DFT results

Si: silicon with 3 N added, in charge state −1, structure 982942 by PBEsol → total energy change from the initial state -0.45 eV